Calculated properties

Calculations on LiHS [Pmc21] with r2SCAN yield a ΔE relative to Pcca of 0.030 meV per atom.